Computed values

According to r2SCAN+rVV10, NaPbOCl (P4/nmm) has an average volume per atom of 26 Å3/atom.